| Compound | Symmetry | Case | Method | Remark | Result |
|---|---|---|---|---|---|
| cubic In₂O₃ | - | complex of an In vacancy defect and Mg replacing In (VIn–MgIn), In sites with 6 O ligands, mean bond length 2.18 Å, and 6 O ligands, mean bond length 2.19 Å, net spin moment 3 μB when the charge is +1 and 2 μB when it is 0 | r²SCAN | the same atoms are lower as another defect; the host also self-traps holes; such energies were too low in their lab check | vertical photoionization energy (hole release from charge +1) 0.69 eV |
| baddeleyite-type HfO₂ | - | complex of a H interstitial and Ca replacing Hf (Hᵢ–Ca(Hf)), spin state with total moment 1 μB for defect charge +2 and 0 μB for defect charge +1 | HSE | the same atoms are lower as another defect; the host also self-traps holes; such energies were too low in their lab check | vertical photoionization energy (hole release from charge +2) 1.54 eV |
| monoclinic Ga₂O₃ | - | native O interstitial (Oᵢ), spin state with total moment 1 μB for defect charge +1 and 0 μB for defect charge 0 | HSE | the host also self-traps holes; such energies were too low in their lab check | vertical photoionization energy (hole release from charge +1) 3.22 eV |
| monoclinic ZrO₂ | P2₁/c | Mg replacing Zr (MgZr), spin state with total moment 1 μB for defect charge -1 and 0 μB for defect charge -2 | DD-r2SCAN | one charge is never the lowest (negative U); the host also self-traps holes; such values missed their lab check | vertical photoionization energy (hole release from charge -1) 2.97 eV |
| ordered Hf₀.₅Zr₀.₅O₂ | Pc | native O interstitial (Oᵢ), spin state with total moment 1 μB for defect charge +1 and 0 μB for defect charge 0 | DD-r2SCAN | one charge is never the lowest (negative U); the host also self-traps holes; such values missed their lab check | vertical photoionization energy (hole release from charge +1) 2.50 eV |
| alpha-quartz SiO₂ | P3₂21 | complex of Hf replacing Si and F replacing O (HfSi–FO), net magnetization 0 μB (q = +1), 1 μB (q = 0), metastable geometry for q = 0 | HSE | it has rearranged away from the named sites; one charge is never the lowest (negative U); such energies were too low in their lab check | vertical photoionization energy (electron release from charge 0) 3.48 eV; vertical emission energy if radiative (hole capture at charge 0) 4.35 eV |
| rutile TiO₂ | P4₂/mnm | Ga replacing Ti (GaTi), spin state with total moment 1 μB for defect charge 0 and 0 μB for defect charge -1 | HISS | depends on the cell's size; the host also self-traps holes; such values missed their lab check | vertical photoionization energy (hole release from charge 0) 2.44 eV |